First-principles data

a-SiO2 (4.1 OH/nm²), band of the N-C stretch of CH2 bonded to C and N (mixed with the N-C stretch of CH3 bonded to N; 2 modes per cell) at the reacting site after the step O-H* + O-Hf(NEtMe)3* → (O)2Hf(NEtMe)2* + HNEtMe (earlier: Hf(NEtMe)4 binds at O-H and loses NEtMe as HNEtMe), 1.5 nm² supercell
functional: DFT (PBEsol)
remark: one small patch, and a learned potential made the glass; the product may have lower forms
mean length of the stretching bonds: 1.454 Å